DFT results

NaMgFeAs2 (P3m1) was studied in r²SCAN, where its strain at the best simple match to Ni(111) that keeps its symmetry equals 1.1 %.